Calculated properties

Task: estimate the PBEsol on HSE06 geometries result for the N_O-N_O complex in bixbyite yttrium(III) oxide (spin-1/2 center with charge -1 and roughly C2 symmetry) (remark: this charge is never the stable one).
Answer: net spin on all the N atoms 0.87 electrons, net spin on all the O atoms 0.08 electrons and net spin on all the Y atoms 0.04 electrons